Simulation summary

We ran transition-state theory on rev-vdW-DF2//r2SCAN+rVV10 on the reaction O-H* + Si2Cl6 → O-Si(SiCl3)Cl2* + HCl on SiOCH, modeled as methylated amorphous SiO₂ with 2.8 Si-CH₃ and 1.4 OH per nm² (cell footprint 1.45 nm², gas pressure set to 10 Pa) (remark: this method missed its lab check on sticking probabilities; one patch of a glass that a learned potential made; the slab may have a lower form) and found that its Arrhenius activation energy of the surface reaction starting from the adsorbed state at 250 °C is 0.77 eV, its log10 of the surface reaction rate constant relative to the adsorbed state, k in s⁻¹, T = 250 °C is 3.5, its log10(k_−1/s⁻¹) for the reverse step at 250 °C is 1.3 and its log10 γ (γ = reaction probability per collision) at 250 °C is -9.6.

When the reaction MoOCl4 → MoOCl3* + Cl* at a full inhibitor layer of 3-hexyne (bound by hexyne → C6H9* + ½ H2; 3.4 per nm²) on clean W(110) surface (cell footprint 1.48 nm², gas pressure set to 10 Pa) is calculated with transition-state theory on rev-vdW-DF2//r2SCAN+rVV10 (remark: not checked against measurements; each molecule is taken to wait as the bound ion; its electronic state is in doubt; the adsorbed precursor is ionized, so this holds only at about one per cell; with estimated vibrations), the Arrhenius activation energy of the surface reaction starting from the adsorbed state at 400 °C is 1.34 eV, the log10 of the surface reaction rate constant relative to the adsorbed state, k in s⁻¹, T = 400 °C is 1.8 and the log10 of the site-normalized forward reaction rate in s⁻¹ at 400 °C, treating the reaction as irreversible is -1.2.

We ran transition-state theory on ωB97M-V//r2SCAN+rVV10 on the reaction [C5H7O2]* + HfCp2Cl2 → Cl* + [C5H7O2]Hf(C5H5)2Cl* (HfCp2Cl2 = dichlorobis(cyclopentadienyl)hafnium) at a full inhibitor layer of acetylacetone (enol) (bound by Hacac + OH* → C5H7O2* + H2O; 3.3 per nm²) on a-HfO₂ (6.7 OH/nm²) (cell footprint 1.19 nm², gas pressure set to 10 Pa) (remark: not checked against measurements; from a constrained structure, not a true saddle; one patch of a glass that a learned potential made; with estimated vibrations) and found that its Arrhenius activation energy of the surface reaction starting from the adsorbed state at 250 °C is 2.05 eV, its log10 of the surface reaction rate constant relative to the adsorbed state, k in s⁻¹, T = 250 °C is -6.3, its log10(k_−1/s⁻¹) for the reverse step at 250 °C is -0.4 and its log10 of the site-normalized forward reaction rate in s⁻¹ at 250 °C, treating the reaction as irreversible is -13.1.

We ran transition-state theory on r2SCAN+rVV10 on the reaction RuO4 → RuO3* + O* on clean Cu(111) surface (cell footprint 0.88 nm², gas pressure set to 10 Pa) (remark: this method missed its lab check on sticking probabilities; a higher saddle may lie on the way) and found that its Arrhenius activation energy of the surface reaction starting from the adsorbed state at 250 °C is 0.80 eV, its log10(ν / s⁻¹) of the reaction out of the adsorbed state at 250 °C is 13.0, its log10 of the surface reaction rate constant relative to the adsorbed state, k in s⁻¹, T = 250 °C is 5.3, its log10(k_−1/s⁻¹) for the reverse step at 250 °C is 7.7 and its log10 of the site-normalized forward reaction rate in s⁻¹ at 250 °C, treating the reaction as irreversible is 4.2.

When the reaction Ru(chd)(CO)3 → Ru(chd)(CO)2* + CO (Ru(chd)(CO)3 = tricarbonyl(1,3-cyclohexadiene)ruthenium) on Si(100)-(2×1), with one H on each dimer atom (1.18 nm² cell, gas at 10 Pa) is calculated with transition-state theory on rev-vdW-DF2//r2SCAN+rVV10 (remark: this method missed its lab check on sticking probabilities), the Arrhenius activation energy of the surface reaction starting from the adsorbed state at 250 °C is 1.45 eV, the log10 of the surface reaction rate constant relative to the adsorbed state, k in s⁻¹, T = 250 °C is -0.3, the log10(k_−1/s⁻¹) for the reverse step at 250 °C is 5.4 and the log10 γ (γ = reaction probability per collision) at 250 °C is -14.5.

We ran transition-state theory on rev-vdW-DF2//r2SCAN+rVV10 on the reaction O-H* + Mo(NMe2)4 → O-Mo(NMe2)3* + HNMe2 (Mo(NMe2)4 = tetrakis(dimethylamido)molybdenum) at a full inhibitor layer of acetylacetone (enol) (bound by Hacac + OH* → C5H7O2* + H2O; 3.6 per nm²) on a-Al₂O₃ (7.2 OH/nm²) (cell footprint 1.11 nm², gas pressure set to 10 Pa) (remark: not checked against measurements; a surface atom is drawn up, over an unknown barrier; an unconfirmed saddle; one patch of a glass that a learned potential made; the slab has a lower form; with estimated vibrations) and found that its Arrhenius activation energy of the surface reaction starting from the adsorbed state at 250 °C is 3.15 eV, its log10 of the surface reaction rate constant relative to the adsorbed state, k in s⁻¹, T = 250 °C is -20.9, its log10(k_−1/s⁻¹) for the reverse step at 250 °C is 5.2 and its log10 γ (γ = reaction probability per collision) at 250 °C is -35.0.

When the reaction NH2* + nPrCOOH → C4H7O2* + NH3 (nPrCOOH = butanoic acid) on amorphous Si₃N₄ film surface with NH₂ and NH site densities of 4.3 and 4.3 nm⁻², respectively (cell footprint 1.16 nm², gas pressure set to 10 Pa) is calculated with transition-state theory on rev-vdW-DF2//r2SCAN+rVV10 (remark: this method missed its lab check on sticking probabilities; its edge-sharing tetrahedra may be unusually reactive; one patch of a glass that a learned potential made; the slab has a lower form), the Arrhenius activation energy of the surface reaction starting from the adsorbed state at 250 °C is 0.95 eV, the log10 of the surface reaction rate constant relative to the adsorbed state, k in s⁻¹, T = 250 °C is 3.9, the log10(k_−1/s⁻¹) for the reverse step at 250 °C is 6.2 and the log10 γ (γ = reaction probability per collision) at 250 °C is -5.0.

When the reaction RuCp2 → C10H9Ru* + H* (by C-H scission, on the surface's metal atoms; RuCp2 = bis(cyclopentadienyl)ruthenium) at a full inhibitor layer of ethanol (bound by EtOH → C2H5O* + ½ H2; 6.7 per nm²) on clean TiN(100) surface (cell footprint 1.78 nm², gas pressure set to 10 Pa) is calculated with transition-state theory on rev-vdW-DF2//r2SCAN+rVV10 (remark: not checked against measurements; from a constrained structure, not a true saddle; with estimated vibrations), the Arrhenius activation energy of the surface reaction starting from the adsorbed state at 250 °C is 3.21 eV, the log10 of the surface reaction rate constant relative to the adsorbed state, k in s⁻¹, T = 250 °C is -18.1 and the log10 γ (γ = reaction probability per collision) at 250 °C is -31.6.